MoSbBr (P-6m2), at 3 GPa | PBE+D3(BJ) | volume 20.5 Å³/atom
W2Mo5 (C2/m), under uniaxial strain of -1% in the [001] direction | GGA-PBEsol | volume 15.4 Å³/atom
WMoN2 (Pmm2), under uniaxial strain of -0.75% in the [100] direction | r²SCAN | volume 10.2 Å³/atom
YTaSe4 (Cmc21), at 1.5 GPa | PET-OMat-S (machine-learned potential) | volume 24.6 Å³/atom
CGeSi4 (P3m1) | r²SCAN | volume 17.2 Å³/atom
delafossite PdCoO2 (R-3m), +1.2% uniaxial strain along [11-20] | PET-OMAD-S (machine-learned potential) | volume 10.1 Å³/atom
MgZnSe2 (P3m1), +1% uniaxial strain along [1-100] | MACE-MPA-0 (machine-learned potential) | volume 25.6 Å³/atom
GaNbS4 (R-3m) | optB88-vdW | volume 19.7 Å³/atom
LiCuAg6O4 (C2), (010) plane strained biaxially by +2% | MACE-MPA-0+D3(BJ) (machine-learned potential) | volume 14.2 Å³/atom
HfTi3O8 (Cmmm), (010) plane strained biaxially by -1.5% | GGA-PBE | volume 10.9 Å³/atom
InSnTe2 (P4/mmm), -0.5% biaxial strain in the (001) plane | GGA-PBEsol | volume 30.0 Å³/atom
ScNbPb2F6 (Amm2) | rVV10 | volume 16.5 Å³/atom